Calculated properties

* amorphous InGaZnO4, Zn atom (bonded to 5 O; 3.78 Å from the defect) at an O vacancy (charge 0; the missing O was bonded to 3 In and 1 Ga; nearest metals Ga at 1.8 Å, In at 2.0 Å, In at 2.3 Å, In at 2.6 Å and Ga at 3.6 Å): HSE06 on r2SCAN geometries (remark: such values missed their lab check; a learned potential made the glass; it may ionize in a larger cell; the sign means little, as η is near 1) quadrupole coupling C_Q of ⁶⁷Zn -14.2 MHz
* amorphous InGaZnO_x (In/Ga/Zn molar ratio 1/3/6), Zn atom (neighbours O at 1.89, 1.90 and 1.98 Å; nearest metal Ga at 2.71 Å; 2.4 Å from the defect) at an O vacancy (charge +2; the missing O was bonded to 1 Ga and 3 Zn; nearest metals Zn at 1.9 Å, Zn at 2.4 Å, Ga at 2.8 Å, Zn at 3.0 Å and Zn at 3.1 Å): LAK on r2SCAN geometries (remark: such values missed their lab check; a learned potential made the glass) quadrupole coupling C_Q of ⁶⁷Zn 48.3 MHz, field-gradient asymmetry η 0.43